First-principles data

We ran DFT-r2SCAN on tetragonal GaIn2P2As (space group I-4m2) and found that its modulus of rigidity (Hill average) is 37.26 GPa, its E_VRH is 94.86 GPa, its second-order elastic constant C11 is 127.0 GPa, its second-order elastic constant C12 is 27.78 GPa and its second-order elastic constant C13 is 52.55 GPa.
When trigonal TaSi3C4 (space group P3m1) is calculated with PET-MAD-S 1.6 (machine-learned potential), the modulus of rigidity (Hill average) is 135.2 GPa, the E_VRH is 333.7 GPa, the second-order elastic constant C11 is 423.4 GPa, the second-order elastic constant C12 is 102.7 GPa, the second-order elastic constant C13 is 88.63 GPa and the second-order elastic constant C33 is 480.8 GPa.
We ran PET-MAD-S 1.6 (machine-learned potential) on monoclinic Al2GaScN4 (space group Pm) and found that its modulus of rigidity (Hill average) is 89.39 GPa, its E_VRH is 230.5 GPa, its Poisson's ratio (Voigt–Reuss–Hill average) is 0.289, its longitudinal sound velocity vl (polycrystalline) is 8.657 km s⁻¹, its isotropic aggregate VS is 4.714 km s⁻¹ and its θD from elastic constants is 691.7 K.
When Cs3As (space group Fm-3m) (at 2 GPa) is calculated with DFT (LDA), the modulus of rigidity (Hill average) is 8.76 GPa, the E_VRH is 23.79 GPa, the second-order elastic constant C11 is 29.71 GPa, the second-order elastic constant C12 is 26.88 GPa and the second-order elastic constant C44 is 22.89 GPa.